Simulation summary

Q: What does PBE+U give for Mn2InAsO6 [Cmcm]?
A: The largest spin moment on one atom is 4.610 μB.